1. vanadium oxide (V<sub>3</sub>O<sub>7</sub>) (space group Pmmn), neutral interstitial lithium atom, V-rich limit, 40-atom supercell: BEEF-vdW (remark: doubtful: it includes the strain energy of another functional's geometry) energy of formation -2.7 eV
2. Ga<sub>8</sub>P<sub>5</sub>As<sub>3</sub> (space group R3m), neutral missing phosphorus atom (site 4 of 5), relative to the pure elements, supercell of 48 atoms: HSE (remark: doubtful: it includes the strain energy of another functional's geometry) energy of formation 4.0 eV
3. beryllium lead zinc sulfide (BePbZn<sub>6</sub>S<sub>8</sub>) (space group Cm), neutral missing sulfur atom (site 2 of 8), relative to the pure elements, supercell of 32 atoms: r²SCAN energy of formation 3.7 eV
4. Cs<sub>2</sub>NbSBr<sub>5</sub> (space group I4mm), neutral bromine-on-sulfur antisite defect, relative to the pure elements, supercell of 36 atoms: PET-OMat-S (machine-learned potential) energy of formation -0.5 eV
5. Al6PAs5 (space group P-4m2), neutral Al vacancy (site 2 of 3), 48-atom cell, from the pure elements: r²SCAN (remark: doubtful: the cell, or its vacuum, may be too small for this result) energy of formation 4.0 eV
6. Ti3Co4Ni2Al3 (space group P4mm), neutral Co-on-Ni antisite (13-fold site), 48-atom cell, from the pure elements: GGA-PBEsol energy of formation -0.1 eV
7. BaSr2CaSe4 (space group P2/m), neutral Ca-on-Sr antisite (site 1 of 2), 32-atom cell, from the pure elements: GGA-PBEsol energy of formation 0.3 eV
8. SrLaPt2P2 (space group P-3m1), neutral Pt vacancy, 24-atom cell, from the pure elements: PET-OMat-S (machine-learned potential) energy of formation 1.6 eV
9. zirconium mercury sulfide (ZrHgS<sub>2</sub>) (space group R-3m), neutral missing mercury atom, relative to the pure elements, supercell of 28 atoms: optB88-vdW (remark: doubtful: it includes the strain energy of another functional's geometry) energy of formation 0.4 eV
10. La<sub>3</sub>Cu<sub>8</sub>Zn intermetallic (space group P3m1), neutral lanthanum-on-copper antisite defect (next to 6 Cu and 6 La), relative to the pure elements, supercell of 36 atoms: r²SCAN energy of formation 1.4 eV
11. hafnium vanadium bromide (HfVBr<sub>6</sub>) (space group P-31m), neutral hafnium self-interstitial, relative to the pure elements, supercell of 24 atoms: vdW-DF-C09 energy of formation 1.4 eV
12. Cd<sub>5</sub>HgSe<sub>3</sub>Te<sub>3</sub> (space group P3m1), neutral missing selenium atom (site 2 of 3), relative to the pure elements, supercell of 36 atoms: r²SCAN energy of formation 3.2 eV
13. monazite-type CaSO4 (space group P21/c), neutral O vacancy (site 3 of 4), 24-atom cell, from the pure elements: r2SCAN+rVV10 energy of formation 3.1 eV
14. ZrTi<sub>2</sub>SiO<sub>8</sub> (space group Cmmm), neutral missing silicon atom, relative to the pure elements, supercell of 48 atoms: GGA-PBEsol energy of formation 13.2 eV
15. strontium titanium oxide (Sr<sub>2</sub>Ti<sub>2</sub>O<sub>5</sub>) (space group P4/mmm), neutral missing titanium atom, relative to the pure elements, supercell of 36 atoms: SOGGA11 (remark: doubtful: it includes the strain energy of another functional's geometry) energy of formation 2.4 eV
16. P (space group Amm2), neutral phosphorus vacancy (site 3 of 4), relative to the pure elements, supercell of 24 atoms: rVV10 energy of formation 1.7 eV